At the HSE06 hybrid DFT level, Ga5AsSb4 (space group Cm) shows a theoretical energy band gap of 0.7 eV. In the lab, GaAs0.2Sb0.8 (alloy, F-43m) shows a band gap of 0.68 eV (polycrystal, 300 K, optical).

According to r2SCAN-L, Ni1 Pd1 Si2 (space group Pmc21) has a DOS within ~0.2 eV of EF of 0.262 states/eV per atom.

At the r2SCAN meta-GGA level, Fe1 Ga1 Ge1 (space group F-43m) (remark: doubtful: a missing or small moment may come from starting with too little spin, or none; without LO-TO splitting) shows an ω_max(Γ) of 216 1/cm.

According to r2SCAN meta-GGA, C5 Ge1 Si5 Sn1 (space group P3m1) (under 10 GPa pressure) has an atomic volume of 12 Å³/atom.

At the DFT (PBEsol) level, Cs2 I2 K2 O1 (space group I4/mmm) shows an atomic volume of 39 Å³/atom.

At the HISS+SOC level, Au1 I2 Na3 (space group I4/mmm) shows a theoretical energy band gap of 2.9 eV.

According to DFT-LDA, Cd1 Hf1 Pd6 (space group P4/mmm) has an atomic volume of 15 Å³/atom.

According to PBE0+SOC, Hg1 Pb1 S2 (space group P-4m2) has a lowest zone-center optical phonon frequency (negative if imaginary) of 24.46 1/cm.

According to DFT (PBEsol), Mo1 S2 Se2 Ti1 (space group P-6m2) has a theoretical energy band gap of 0.0 eV.

According to r2SCAN0, Gd1 K1 Te2 (space group R-3m) (ε_[0001] = +0.8%, uniaxial) has a largest local spin magnetic moment μ_spin of 6.855 μ_B.

According to RPA@r2SCAN, C2 Sc3 (space group R-3m) has a ΔHf of -0.5 eV/atom.

At the DFT (PBEsol) level, ZrHfO4 (space group I41/a) shows a B0 of 197 GPa.